{"formula": "CoNiCu", "sg": "P4mm", "case": "neutral Co-on-Ni antisite (next to 4 Cu and 8 Ni), 54-atom cell, from the pure elements", "xc": "BEEF-vdW", "remark": "doubtful: it includes the strain energy of another functional's geometry", "formation energy [eV]": 0.22}
{"formula": "Al3NiSr3Ge2", "sg": "P31m, no. 157", "case": "neutral point defect V_Ge, 27-atom cell, from the pure elements", "xc": "rev-vdW-DF2", "formation energy [eV]": 0.83}
{"formula": "In4NP2As", "sg": "Pmm2, no. 25", "case": "neutral point defect H_i, 32-atom cell, from the pure elements", "xc": "r2SCAN+SOC", "remark": "doubtful: it includes the strain energy of another functional's geometry", "formation energy [eV]": 0.50}
{"formula": "MoW6Ta5", "sg": "Immm, no. 71", "case": "neutral point defect V_W (next to 2 Mo and 6 Ta), 24-atom cell, from the pure elements", "xc": "HSE06", "remark": "doubtful: it includes the strain energy of another functional's geometry", "formation energy [eV]": 3.86}
{"formula": "ZnSrBaAs2", "sg": "Cmc21, no. 36", "case": "neutral point defect V_As (8-fold site), 30-atom cell, from the pure elements", "xc": "PBEsol", "formation energy [eV]": 3.06}
{"formula": "PdLa3Ge3", "sg": "Imm2, no. 44", "case": "neutral point defect V_Pd, 35-atom cell, from the pure elements", "xc": "HSE06", "remark": "doubtful: it includes the strain energy of another functional's geometry", "formation energy [eV]": 2.05}
{"formula": "WZr3N6", "sg": "Cmc21, no. 36", "case": "neutral point defect V_Zr (site 1 of 2), 40-atom cell, from the pure elements", "xc": "optB86b-vdW", "remark": "doubtful: it includes the strain energy of another functional's geometry", "formation energy [eV]": 12.33}
{"formula": "Ta5Ti3C8", "sg": "C2/m", "case": "neutral C vacancy (site 3 of 3), 32-atom cell, from the pure elements", "xc": "HSE06", "remark": "doubtful: it includes the strain energy of another functional's geometry", "formation energy [eV]": 0.72}
{"formula": "InAu2Pd", "sg": "P4/mmm, no. 123", "case": "neutral point defect V_In, 32-atom cell, from the pure elements", "xc": "PET-MAD-S 1.6 (machine-learned potential)", "formation energy [eV]": 1.35}
{"formula": "AlGaBN3", "sg": "Cmc21, no. 36", "case": "neutral point defect N_i, 24-atom cell, from the pure elements", "xc": "HSE06", "formation energy [eV]": 2.74}
{"formula": "Sc5Ir3", "sg": "P63/mcm", "case": "neutral Sc vacancy (3-fold site), 32-atom cell, Sc-rich", "xc": "PBEsol", "formation energy [eV]": 3.37}
{"formula": "SnCaN2", "sg": "R-3m, no. 166", "case": "neutral point defect V_Sn, 28-atom cell, from the pure elements", "xc": "HSE06", "remark": "doubtful: it includes the strain energy of another functional's geometry", "formation energy [eV]": 7.84}